Calculated properties

Mg3Ir2RhIn3 in No. 189 by TM -> density of states within about 0.4 eV of the Fermi level 0.411 states/eV per atom
La2PdCu3As4 in No. 21 by OFR2 -> density of states within about 0.4 eV of the Fermi level 0.320 states/eV per atom
CaNi8 in No. 139, neutral H interstitial (H_i), cell size N_atoms = 27 by DFT (r2SCAN) -> density of states within about 0.4 eV of the Fermi level 1.036 states/eV per atom, spin polarisation near the Fermi level -72.35 %, net spin moment of the cell 13.88 μB, largest spin moment on one atom 0.707 μB
Hf5Rh4Zn in No. 123, Nb at the Hf position (NbHf) (site 1 of 3), 1 out of 20 by r2SCAN+D3(BJ)+SOC -> density of states within about 0.4 eV of the Fermi level 0.711 states/eV per atom
ThCr2Si2-type NpCo2Si2, As at the Si position (AsSi), 1 out of 10 by PBEsol+SOC (remark: not the ground state) -> density of states within about 0.4 eV of the Fermi level 1.520 states/eV per atom, net spin moment of the cell 16.59 μB, largest spin moment on one atom 2.858 μB, largest orbital moment on one atom, in size 2.848 μB
TaSn3S8 in C2/m, Cl substituting for S (site 3 of 4), 1 in 24 by HSE06+D3(BJ) -> density of states within about 0.4 eV of the Fermi level 0.139 states/eV per atom
PdNb2S6 in C2/m, neutral Pd-on-S antisite (site 2 of 3), 27-atom cell by DFT (r2SCAN) -> density of states within about 0.4 eV of the Fermi level 0.148 states/eV per atom
Hf2TiCrN4 in No. 119, W at the Cr position (WCr), 1 out of 4 by DFT (r2SCAN) (remark: doubtful) -> density of states within about 0.4 eV of the Fermi level 0.381 states/eV per atom, net spin moment of the cell 9.177 μB, largest spin moment on one atom 2.809 μB